Al2O3 on 4H-SiC(0001), Al atom (bonded to 2 O at 1.77 to 1.79 Å, 1 C at 1.97 Å and 1 Al at 2.59 Å; 2.0 Å from the defect's centre; 1.1 Å into the amorphous Al2O3 from the interface at the C face (000-1) of 4H-SiC) at an O vacancy (charge -1; spin moment 1 μB; 1.8 Å into the amorphous Al2O3 from the interface at the C face (000-1) of 4H-SiC) in a stack by PBEsol ΔSCF on HSE06 geometries (remark: atoms' shifts narrowly missed their lab check; one small model of the interface; the frozen core made Al's shifts 12% off in test molecules) -> initial-state part of the Al 2p shift (relative to the mean line inside the amorphous Al2O3 without the defect) -0.84 eV, final-state (screening) part of the Al 2p shift (relative to the mean line inside the amorphous Al2O3 without the defect) -1.05 eV
amorphous Ga-Zn oxide (Ga:Zn = 1:2), Zn atom (bonded to 4 O at 1.94 to 2.02 Å), defect-free, quenched sample 6 by HSE06 on r2SCAN geometries (remark: such values missed their lab check; a learned potential made the glass) -> quadrupole coupling C_Q of ⁶⁷Zn 28.9 MHz
amorphous In-Ga-Zn oxide (In:Ga:Zn = 3:2:1), O atom (bonded to 1 In, 1 Ga and 2 Zn; 2.83 Å from the defect) at interstitial H (charge -1; as H on metal; nearest metals Zn at 1.7 Å, Zn at 1.8 Å, Ga at 3.1 Å, Zn at 3.1 Å and Ga at 3.2 Å) by LAK on r2SCAN geometries (remark: such values missed their lab check; a learned potential made the glass; usually not the lowest form at this charge) -> quadrupole coupling C_Q of ¹⁷O -4.19 MHz
SiHI2 adsorbed on Si-terminated tetragonal MoSi2(112) precovered with 8.1 Cl per nm², 1.24 nm² cell by optB88-vdW//rev-vdW-DF2 (remark: the same calculation in rev-vdW-DF2 missed its lab check on clean surfaces; the surface itself rearranges; the layer rearranges into a higher form than its reference, and a lower one may exist; an adsorbed state may be short-lived; the layer has a lower arrangement that the search missed; may include a further rebuilding of the surface) -> change in adsorption energy from the clean surface (positive if weaker) 1.66 eV
monoclinic HfO₂, Va(O)–Ti(Hf) center, in its lowest form at each charge by HSE06 (remark: the supercell may bias an open shell's anisotropy; not checked against measurements) -> transition level above the valence band top at a hydrostatic volume change of -1.5% (+2/+1) 3.111 eV, transition level above the valence band top at a hydrostatic volume change of +1.5% (+2/+1) 3.061 eV, transition level above the valence band top at -2% biaxial strain in the (001) plane (+2/+1) 3.210 eV, transition level above the valence band top at +2% biaxial strain in the (001) plane (+2/+1) 3.034 eV, transition level above the valence band top at -1% strain under uniaxial stress along [100] (+2/+1) 3.109 eV, transition level above the valence band top at +1% strain under uniaxial stress along [100] (+2/+1) 3.046 eV
gaseous RhF2Cl, name: chlorodifluororhodium by G0W0@ωB97X-D3(BJ)//ωB97X-D3(BJ) (remark: not checked against measurements) -> binding energy of occupied level 19 (counted from the highest, with levels of like energy grouped) 17.4 eV, binding energy of occupied level 20 (counted from the highest, with levels of like energy grouped) 17.6 eV, binding energy of occupied level 21 (counted from the highest, with levels of like energy grouped) 18.1 eV, binding energy of occupied level 22 (counted from the highest, with levels of like energy grouped) 25.3 eV, binding energy of occupied level 23 (counted from the highest, with levels of like energy grouped) 36.2 eV, binding energy of occupied level 24 (counted from the highest, with levels of like energy grouped) 36.8 eV
GaAlAs₂ (P-4m2) containing 1.4×10²¹ Cd atoms/cm³ in place of 12.5% of the Ga atoms, ordered alloy, periodic array of neutral dopants, at the undoped r2SCAN lattice, no spin-orbit coupling by r²SCAN (remark: the same calculation in HSE06 missed its lab check) -> optical effective mass along c (undoped host with as many holes in rigid bands) 0.510 m_e, optical effective mass perpendicular to c (undoped host with as many holes in rigid bands) 0.510 m_e
reaction TiI₄(gas) + 6 SiHCl₃(gas) ⟶ TiSi₂(solid) + 4 SiCl₃I(gas) + 6 HCl(gas) by CCSD(T) with measured sublimation enthalpies and rev-vdW-DF2's formation energy of the solid -> reaction enthalpy at 298 K 4.34 eV
gas-phase dissociative ionization e⁻ + Ni(OH)(iPr-amd) → Ni(iPr-amd)⁺ + OH + 2 e⁻, iPr-amd: N,N'-diisopropylacetamidinato by B2GP-PLYP-D3(BJ)//ωB97X-D3(BJ) (remark: not checked against measurements) -> thermochemical threshold energy at 0 K 9.73 eV
amorphous 1:1:2 indium-gallium-zinc oxide, O atom (bonded to 1 In, 1 Ga and 1 Zn; to 1 In, 1 Ga and 2 Zn without the defect; 3.16 Å from the defect) at interstitial H (charge -1; as H on metal; nearest metals Zn at 1.7 Å, Zn at 1.8 Å, Zn at 2.8 Å, Zn at 3.0 Å and In at 3.0 Å) by LAK on r2SCAN geometries (remark: such values missed their lab check; a learned potential made the glass; usually not the lowest form at this charge) -> quadrupole coupling C_Q of ¹⁷O 3.28 MHz
bilayer of GaSe-type Ga2SSe (S-Ga-Ga-Se from the bottom) on ZrS2 in AbC AccA stacking, sites lettered from the bottom, anions in capitals, strained to a common lattice by HSE06-D3(BJ) on r2SCAN+rVV10 geometries (remark: not checked against measurements) -> electrostatic potential step (vacuum above minus below) 211.3 mV
cubic MgZn₇Se₈ [F-43m, No. 216], Bi(Mg) defect, an ordered alloy, in the growth that favours it most, with chemical potentials relative to the elements of 0 eV for Bi and -2.23 eV for Mg by r2SCAN with HSE06 band edges + a polaron self-interaction correction (remark: not checked against measurements) -> formation energy with Fermi level at valence band top (charge 0) 2.04 eV
dissociation of adsorbed Si₂Cl₆ into SiCl₂SiCl₃* and Cl* on Si-terminated CoSi₂(111) bearing 3.4 acetylacetonate per nm², 1.49 nm² cell, acac: acetylacetonate by RPBE//rev-vdW-DF2 (remark: the layer has a lower arrangement that the search missed; counts from the reactant's rearranged layer; the top may be too high, as its layer is in a higher form than the reactant's; the barrier may be too low, as DFT didn't follow the whole path) -> energy of the transition state relative to the gas-phase reactant 2.14 eV
RuCl4 adsorbed on Ru(0001) precovered with 15.7 Zn per nm², 1.02 nm² cell by rev-vdW-DF2 (remark: this method missed its lab check on clean surfaces) -> adsorption energy (negative if bound) -3.79 eV
Al(C₂H₅)₃(ads) → Al(C₂H₅)₂(ads) + C₂H₅(ads) on RuAl(100) (Al termination, F precoverage 11.2 nm⁻²), 1.07 nm² cell by rev-vdW-DF2 (remark: the layer rearranges into a higher form than its reference, and a lower one may exist) -> Al-C distance in the transition state (breaking bond) 3.17 Å, magnitude of the transition state's imaginary frequency (rigid slab) 53 cm-1, net Bader charge on the adsorbate in the transition state 0.28 e, zero-point correction to the forward barrier -0.01 eV
single interstitial Ga atom in a-Ta₂O₅, Fermi level at mid-gap by PBEsol on r2SCAN geometries (remark: not checked against measurements; a learned potential made the glass) -> most stable charge state 3 e